Calculated properties

crystal	space group	case	method	remark	result
B at the Σ19 (331)[1-10] symmetric tilt grain boundary in fcc Cu	-	most stable site, one solute atom per 1.11 nm²	r2SCAN meta-GGA	-	shortest B-Cu distance from the solute 2.05 Å; Bader charge of the B solute -0.35 e; Voronoi volume of the B solute 8.3 Å³
reaction Ru(acac)2(CO)2* → Ru(CH3C(O)CHC(CH2)O)(acac)(CO)2* + H* on Ru(0001) predosed with 5.0 O per nm²	-	1.59 nm² cell, acac: acetylacetonate	harmonic transition-state theory on optB88-vdW//rev-vdW-DF2	the same calculation in rev-vdW-DF2 missed its lab check on clean surfaces' barriers; any barrier to entering the layer is left out; may be too fast, as any rise to the separated fragments isn't counted	log10 of the reaction probability per collision from the gas (300 °C, if the layer doesn't block it) 0.0
O_i close to the Ge(001)–Al2O3 boundary	-	0.6 Å into the Ge from interface 2, the lower (001) face of Ge against Al2O3, bonded to 2 Ge at charge 0, bonded to 1 Al + 2 Ge at charge -2	r2SCAN meta-GGA	one site in one model; one charge is only metastable; not converged with the cell's size; the same calculation in HSE06 missed its lab check	transition level above valence band of Ge (0/-2) 0.48 eV
cubic Y2O3	Ia-3	N on O's site next to a vacancy of Y, charge -1, spin 1/2, on the Y site with 6 O at a mean 2.28 Å, about C1 symmetry	HSE06 hybrid DFT	this charge is never the stable one	net spin on all the N atoms 0.73 electrons; net spin on all the O atoms 0.25 electrons; net spin on all the Y atoms 0.02 electrons
a 3-atom Mg cluster on Si(100)-(2×1), with one H on each dimer atom	-	unreacted with the surface	rev-vdW-DF2	the same calculation in r2SCAN+rVV10 missed its lab check	energy of the heaped or upright form less the flat-lying form -0.05 eV
amorphous oxide with a metal composition of In:Ga:Zn = 2:1:3	-	O atom (bonded to 3 In and 1 Zn at 1.90 to 2.28 Å), pristine, quenched model 3	r2SCAN meta-GGA	such values missed their lab check; a learned potential made the glass	quadrupole coupling C_Q of ¹⁷O 1.54 MHz; field-gradient asymmetry η 0.26
a single B adatom on Pd(100)	-	-	transition-state theory on RPBE with PBEsol's prefactor	the same calculation in r2SCAN+rVV10 missed its lab check on barriers; the saddle lies beneath the surface; the program warned about an electronic state; the slab's magnetism may be an artefact	rate per path of hopping in the easiest direction (25 °C) 1.5 s⁻¹; rate per path of hopping in the easiest direction (100 °C) 600 s⁻¹; rate per path of hopping in the easiest direction (250 °C) 570000 s⁻¹; rate per path of hopping in the easiest direction (400 °C) 2.6e+07 s⁻¹
a-InGaO (In:Ga = 1:2)	-	Ga atom (bonded to 5 O; 2.87 Å from the defect) at an O vacancy holding one H (charge +1; as H on metal; the missing O was bonded to 3 Ga; nearest metals Ga at 1.9 Å, Ga at 2.3 Å, Ga at 2.7 Å, Ga at 2.9 Å and Ga at 2.9 Å)	r2SCAN meta-GGA	such values missed their lab check; a learned potential made the glass	quadrupole coupling C_Q of ⁷¹Ga -10.1 MHz; field-gradient asymmetry η 0.48
amorphous In-Ga oxide (In:Ga = 3:1)	-	In atom (bonded to 6 O; to 5 O without the defect; 2.80 Å from the defect) at interstitial H (charge -1; as a hydroxyl; nearest metals Ga at 2.3 Å, In at 2.7 Å, In at 2.8 Å, In at 2.9 Å and In at 3.1 Å)	r2SCAN meta-GGA	such values missed their lab check, which had only other elements; a learned potential made the glass; metals trap two of the electrons, and in HSE06 such forms are almost never as stable as charge +1; includes a lasting rearrangement of the glass	quadrupole coupling C_Q of ¹¹⁵In 149 MHz; field-gradient asymmetry η 0.74
thermal ALD of Ni2Al3 on Al-terminated Ni2Al3(10-11) using Ni(CO)4, AlCl3 and H2 in sequence	-	doses: 10 Pa for 2 s then 100 Pa for 10 s then 100 Pa for 10 s, with 5 s purges	a mean-field microkinetic model on RPBE//rev-vdW-DF2 (worse than guessing on published processes)	this model missed its lab check; growth from the precursor alone may be false; the model has no sink for the precursor's carbon, so any that stays limits growth; no growth of Ni2Al3; that may be false, as this functional puts deposition too far uphill; not yet steady	net Al growth per cycle (200 °C) 0.00 atoms/nm²; net Ni growth per cycle (200 °C) 0.075 atoms/nm²
MoCp2 adsorbed on Si-terminated hexagonal MoSi2(10-11)	-	-	rev-vdW-DF2	this method missed its lab check; the surface itself rearranges	formation energy (against Mo(s), CH4(g) and H2(g)) 9.54 eV
Hf interstitial in a-Ni55W45	-	relaxed from the largest voids, site-averaged	RPBE on r2SCAN geometries	the same calculation in r2SCAN missed its lab check; a learned potential made the glass; single hops understate the barrier to diffusion	barrier of the easiest single hop 2.60 eV